crystal, symmetry, method, lowest Γ-point phonon frequency excluding acoustic modes (imaginary reported as negative) [cm^-1]
β-GaAlO3, C2/m, MACE-MPA-0+D3(BJ) (machine-learned potential), 123.0